[r2SCAN on r2SCAN+rVV10 geometries] clean NiAl(110), Cl atom (bonded to Zr, and to Al of the surface; one of 4 alike) of intact adsorbed ZrCl4, coverage 1.08 per nm²: Bader charge on Cl in the ground state = -0.73 e, Bader charge of Cl with the core hole (hole charge included) = -0.07 e, ΔN_Bader of the adsorbate (core-hole state minus ground state, overestimates charge transfer) = 0.54
[r2SCAN on r2SCAN+rVV10 geometries] α-cristobalite SiO2(101) slab with single (Q3) silanols at a coverage of 4.9 nm⁻², Cl atom (in Cl3H2HfO3Zr; bonded to Zr; accepting an H bond from O; one of 3 alike) of the adsorbed product of the step Hf-O-H* + ZrCl4 → Hf-O-ZrCl3* + HCl (earlier: HfCl4 binds at O-H and loses Cl as HCl, then H2O replaces the grafted group's Cl with OH, releasing HCl (three times)), coverage 0.61 per nm² (remark: the product may have lower forms): Bader charge on Cl in the ground state = -0.66 e, Bader charge of Cl with the core hole (hole charge included) = 0.07 e, ΔN_Bader of the adsorbate (core-hole state minus ground state, overestimates charge transfer) = 0.08, initial-state ΔBE(Cl 2p3/2) range across like atoms (max − min) = 0.22 eV
[r2SCAN on r2SCAN+rVV10 geometries] adsorbate-free Mo (110) facet, Cl atom (bonded to 3 Mo of the surface; one of 3 alike) of reacted PCl3 (split into P (on Mo) and 3 × Cl (on Mo)), coverage 0.89 per nm² (remark: other products may be lower): Bader charge on Cl in the ground state = -0.62 e, Bader charge of Cl with the core hole (hole charge included) = -0.10 e, ΔN_Bader of the adsorbate (core-hole state minus ground state, overestimates charge transfer) = 0.56, initial-state ΔBE(Cl 2p3/2) range across like atoms (max − min) = 0.06 eV
[DFT (r2SCAN)] added chlorine atom in amorphous Ru50Ta50, in one cell, at the most stable site, with nearby atoms Ta 2.48, Ru 2.49, Ta 2.49, Ta 2.51, Ta 2.59 Å away (remark: a learned potential made the glass): net Bader charge of the chlorine atom = -0.88 e, Cl partial volume (approx.) = 17.8 Å³, greatest distance moved by a host atom (one of the tantalum atoms) = 1.18 Å
[r2SCAN on r2SCAN+rVV10 geometries] NH2/H-terminated AlN(10-10) (one NH2 on each top-layer Al, one H on each top-layer N), Cl atom (no bond to the surface; accepting 5 H bonds from N) of reacted HCl (split into Cl (with no bond to the surface) and H (on N)), coverage 1.08 per nm² (remark: other products may be lower): Bader charge on Cl in the ground state = -0.78 e, Bader charge of Cl with the core hole (hole charge included) = 0.02 e, ΔN_Bader of the adsorbate (core-hole state minus ground state, overestimates charge transfer) = 0.20
[r2SCAN on r2SCAN+rVV10 geometries] adsorbate-free Ir (111) facet, Cl atom (bonded to 3 Ir of the surface) of reacted BCl3 (split into BCl2 (on Ir) and Cl (on Ir)), coverage 0.98 per nm² (remark: other products may be lower): Bader charge on Cl in the ground state = -0.36 e, Bader charge of Cl with the core hole (hole charge included) = 0.01 e, ΔN_Bader of the adsorbate (core-hole state minus ground state, overestimates charge transfer) = 0.67
[r2SCAN on r2SCAN+rVV10 geometries] bare Si(100), with buckled dimers (p(2×2)), Cl atom (bonded to Si of the surface; one of 2 alike) of reacted ZrCl4 (split into Cl2Zr (on Si) and 2 × Cl (on Si)), coverage 0.85 per nm² (remark: other products may be lower): Bader charge on Cl in the ground state = -0.76 e, Bader charge of Cl with the core hole (hole charge included) = -0.03 e, ΔN_Bader of the adsorbate (core-hole state minus ground state, overestimates charge transfer) = 0.19, initial-state ΔBE(Cl 2p3/2) range across like atoms (max − min) = 0.08 eV
[r2SCAN on r2SCAN+rVV10 geometries] bare Rh(111), Cl atom (bonded to 3 Rh of the surface) of reacted SiCl2 (split into ClSi (on Rh) and Cl (on Rh)), coverage 1.01 per nm² (remark: other products may be lower): Bader charge on Cl in the ground state = -0.40 e, Bader charge of Cl with the core hole (hole charge included) = -0.01 e, ΔN_Bader of the adsorbate (core-hole state minus ground state, overestimates charge transfer) = 0.65
[r2SCAN on r2SCAN+rVV10 geometries] adsorbate-free Ru (0001) facet, Cl atom (bonded to Al, and to Ru of the surface) of intact adsorbed AlMe2Cl, coverage 0.99 per nm² (remark: at best metastable, as a reacted form is lower): Bader charge on Cl in the ground state = -0.72 e, Bader charge of Cl with the core hole (hole charge included) = -0.10 e, ΔN_Bader of the adsorbate (core-hole state minus ground state, overestimates charge transfer) = 0.50
[r2SCAN on r2SCAN+rVV10 geometries] amorphous Al2O3 with 7.2 F per nm², Cl atom (bonded to H, and to Al of the surface; donating an H bond to F) of intact adsorbed HCl, coverage 0.90 per nm² (remark: one small patch, and a learned potential made the glass; the surface is metastable, as it has a lower form; a bond of the surface opens): Bader charge on Cl in the ground state = -0.51 e, Bader charge of Cl with the core hole (hole charge included) = 0.16 e, ΔN_Bader of the adsorbate (core-hole state minus ground state, overestimates charge transfer) = 0.17
[r2SCAN on r2SCAN+rVV10 geometries] adsorbate-free Cu (111) facet, Cl atom (bonded to 3 Cu of the surface; one of 2 alike) of reacted GeCl2 (split into Ge (on Cu) and 2 × Cl (on Cu)), coverage 1.14 per nm² (remark: other products may be lower): Bader charge on Cl in the ground state = -0.53 e, Bader charge of Cl with the core hole (hole charge included) = -0.02 e, ΔN_Bader of the adsorbate (core-hole state minus ground state, overestimates charge transfer) = 0.57
[r2SCAN on r2SCAN+rVV10 geometries] hydroxyl-covered monoclinic HfO2(-111) with OH densities of 2.3 nm⁻² (terminal) and 2.3 nm⁻² (bridging), Cl atom (bonded to Cl, and to Hf of the surface) of intact adsorbed Cl2, coverage 0.76 per nm²: Bader charge on Cl in the ground state = 0.01 e
[r2SCAN on r2SCAN+rVV10 geometries] adsorbate-free Co (0001) facet, Cl atom (in AlCl; bonded to Al) of reacted AlCl3 (split into AlCl (on Co) and 2 × Cl (on Co)), coverage 1.19 per nm² (remark: other products may be lower): Bader charge on Cl in the ground state = -0.80 e, Bader charge of Cl with the core hole (hole charge included) = -0.07 e, ΔN_Bader of the adsorbate (core-hole state minus ground state, overestimates charge transfer) = 0.91
[r2SCAN on r2SCAN+rVV10 geometries] β-Si3N4 (0001) facet functionalized with NH2 at 6.0/nm² and NH at 6.0/nm², Cl atom (bonded to Nb; accepting 2 H bonds from N; one of 5 alike) of intact adsorbed NbCl5, coverage 0.67 per nm² (remark: less sure, as electrons probably drifted into a level that the hole pulls down): Bader charge of Cl with the core hole (hole charge included) = 0.05 e, ΔN_Bader of the adsorbate (core-hole state minus ground state, overestimates charge transfer) = 0.23
[r2SCAN on r2SCAN+rVV10 geometries] bare Ge(100) in the p(2×2) buckled-dimer reconstruction, Cl atom (bonded to Mo, and to Ge of the surface) of intact adsorbed MoO2Cl2, coverage 0.78 per nm²: Bader charge on Cl in the ground state = -0.55 e, Bader charge of Cl with the core hole (hole charge included) = 0.02 e, ΔN_Bader of the adsorbate (core-hole state minus ground state, overestimates charge transfer) = 0.36
[r2SCAN on r2SCAN+rVV10 geometries] bare RuAl(110), Cl atom (bonded to Sn) of intact adsorbed SnCl4, coverage 1.00 per nm² (remark: partly dissociated, with a bond stretched by over 18%; at best metastable, as a reacted form is lower; a charge-transfer final state, so the main line may lie higher): Bader charge of Cl with the core hole (hole charge included) = 0.05 e, ΔN_Bader of the adsorbate (core-hole state minus ground state, overestimates charge transfer) = 0.73
[r2SCAN on r2SCAN+rVV10 geometries] TiN(111), with a full layer of O in the places of the next N, and H on one O in three, Cl atom (bonded to Mo; accepting an H bond from O; one of 3 alike) of intact adsorbed MoCl5, coverage 1.08 per nm² (remark: an idealized termination; may be in another magnetic state; a bond of the surface opens): Bader charge on Cl in the ground state = -0.53 e, Bader charge of Cl with the core hole (hole charge included) = 0.04 e, ΔN_Bader of the adsorbate (core-hole state minus ground state, overestimates charge transfer) = 0.80, initial-state ΔBE(Cl 2p3/2) range across like atoms (max − min) = 0.14 eV
[r2SCAN on r2SCAN+rVV10 geometries] adsorbate-free Al (111) facet, Cl atom (in Cl2MoO2; bonded to Mo) of reacted MoO2Cl2 (split into ClMo (on Al), 2 × O (on Al) and Cl (on Al)), coverage 0.91 per nm² (remark: other products may be lower): Bader charge on Cl in the ground state = -0.56 e, Bader charge of Cl with the core hole (hole charge included) = -0.01 e, ΔN_Bader of the adsorbate (core-hole state minus ground state, overestimates charge transfer) = 0.73
[r2SCAN on r2SCAN+rVV10 geometries] adsorbate-free W (110) facet, Cl atom (in Cl2Mo; bonded to Mo, and to W of the surface; one of 2 alike) of reacted MoCl5 (split into Cl2Mo (on W) and 3 × Cl (on W)), coverage 0.88 per nm² (remark: other products may be lower): Bader charge on Cl in the ground state = -0.61 e, Bader charge of Cl with the core hole (hole charge included) = -0.07 e, ΔN_Bader of the adsorbate (core-hole state minus ground state, overestimates charge transfer) = 0.73
[r2SCAN on r2SCAN+rVV10 geometries] clean MgO(100), Cl atom (bonded to Zr, and to Mg of the surface; one of 4 alike) of intact adsorbed ZrCl4, coverage 0.71 per nm² (remark: a bond of the surface opens): Bader charge on Cl in the ground state = -0.70 e, Bader charge of Cl with the core hole (hole charge included) = 0.02 e, ΔN_Bader of the adsorbate (core-hole state minus ground state, overestimates charge transfer) = 0.15
[r2SCAN on r2SCAN+rVV10 geometries] amorphous InGaZnO4 with a surface OH density of 6.9 nm⁻², Cl atom (bonded to Si; accepting 2 H bonds from O; one of 2 alike) of intact adsorbed Si2Cl6, coverage 0.86 per nm² (remark: one small patch, and a learned potential made the glass; the surface is metastable, as it has a lower form; at best metastable, as a reacted form is lower; a bond of the surface opens): Bader charge on Cl in the ground state = -0.74 e, Bader charge of Cl with the core hole (hole charge included) = -0.01 e, ΔN_Bader of the adsorbate (core-hole state minus ground state, overestimates charge transfer) = 0.17, initial-state ΔBE(Cl 2p3/2) range across like atoms (max − min) = 0.30 eV
[r2SCAN on r2SCAN+rVV10 geometries] hydroxylated β-Ga2O3(010) at a terminal OH coverage of 5.8 nm⁻² and a bridging OH coverage of 5.8 nm⁻², Cl atom (in Cl3Hf; bonded to Hf; accepting an H bond from O) of the adsorbed product of the step O-H* + HfCl4 → O-HfCl3* + HCl, coverage 0.73 per nm² (remark: the product may have lower forms): Bader charge on Cl in the ground state = -0.67 e, Bader charge of Cl with the core hole (hole charge included) = 0.04 e, ΔN_Bader of the adsorbate (core-hole state minus ground state, overestimates charge transfer) = 0.21
[r2SCAN on r2SCAN+rVV10 geometries] Si0.5Ge0.5(100)-(2×1) with the dangling bond of every dimer atom saturated by one H, Cl atom (bonded to Al; one of 3 alike) of intact adsorbed AlCl3, coverage 0.82 per nm² (remark: one random arrangement of the alloy): Bader charge on Cl in the ground state = -0.80 e, Bader charge of Cl with the core hole (hole charge included) = 0.01 e, ΔN_Bader of the adsorbate (core-hole state minus ground state, overestimates charge transfer) = 0.15, initial-state ΔBE(Cl 2p3/2) range across like atoms (max − min) = 0.21 eV
[r2SCAN on r2SCAN+rVV10 geometries] clean (010) face of orthorhombic NiSi (Pnma, shortest axis b), Cl atom (bonded to W) of intact adsorbed WOCl4, coverage 0.89 per nm² (remark: the thin slab distorts; the surface is metastable, as it has a lower form; at best metastable, as a reacted form is lower; a charge-transfer final state, so the main line may lie higher): Bader charge of Cl with the core hole (hole charge included) = 0.03 e, ΔN_Bader of the adsorbate (core-hole state minus ground state, overestimates charge transfer) = 0.84